Sn4Ge4Se5Te3 [Pm, #6], two-dimensional structure, 2 layers; rev-vdW-DF2 (remark: doubtful: the cells may differ in a second way, such as a distortion that only some of them made, so their differences needn't come from the stated change); computed energy band gap: 0.4 eV
Co5Ni2 [C2/m, #12], (001) surface, 5.4 Å film; DFT (PBEsol); magnetic moment per atom: 1.5 Bohr magnetons per atom
Nb2RhCo2 [P4/mbm, #127], (100) surface, 10.1 Å film; DFT (PBEsol); surface energy: 3.0 J/m²
V4C3Si [P63/mmc]; SevenNet-l3i5 (machine-learned potential); elastic constant C44: 95.50 GPa; νH: 0.337
D019 WCo3 [P6_3/mmc, #194], tin on the tungsten site, 1 in 6; DFT (PBEsol); density of states within about 0.4 eV of the Fermi energy: 0.965 states/eV per atom; DOS spin polarization near EF: -2.13 %
Cu11Sb3 [Pm], neutral Sb-on-Cu antisite (site 1 of 11), 28-atom cell; r2SCAN meta-GGA; average nearest-neighbor outward relaxation at the defect site: 0.152 Å; largest host-atom relaxation distance: 0.370 Å
ordered Sb2Se0.5Te2.5 [Cm, #8], bromine on the tellurium site (site 3 of 5), 1 in 15; HSE06+D3(BJ) (remark: doubtful: it includes the strain energy of another functional's geometry); substitutional energy: -0.3 eV
In3Al2NP4 [Cm], neutral In interstitial, 30-atom cell, from the pure elements; r2SCAN+D3(BJ) (remark: doubtful: it includes the strain energy of another functional's geometry); formation enthalpy: 3.3 eV
Ti3Cr2C2N3 [R-3m, #166]; r2SCAN meta-GGA; unit cell dimension a: 3.015 Å; c: 36.03 Å
SrTl2SnCl6 [R3, #146], bromine on the chlorine site (site 2 of 2), 1 in 18; r2SCAN+rVV10 (remark: doubtful: it relaxed to a cell whose proportions differ from the given one's by over 8%); computed largest energy gap near the Fermi level: 3.365 eV; computed gap between the highest occupied and lowest unoccupied levels: 3.365 eV
ordered CdSe0.8Te0.2 [I-4, #82], (100) surface, 4.9 Å film; HSE03; electron affinity: 3.9 eV
Mn2FeB2 [P4/mbm, #127]; r2SCAN meta-GGA (remark: doubtful); volume: 9 Å^3/atom
AlB2 [P6/mmm, #191], (10-11) surface, 10.2 Å film; r2SCAN meta-GGA; surface energy: 1.5 J/m²
In2MnHf2S6 [C2/m]; HSE06 hybrid DFT; computed energy band gap: 1.3 eV
Fr2Zn2Te3 [C2/m, #12], (010) surface, 8.9 Å film; HSE06 hybrid DFT (remark: doubtful: the cells may differ in a second way, such as a distortion that only some of them made, so their differences needn't come from the stated change); surface energy: 0.1 J/m²
CsKO [C2/m, #12], neutral native potassium interstitial, 36-atom cell; r2SCAN meta-GGA (remark: doubtful); total magnetization of the cell: 1 Bohr magnetons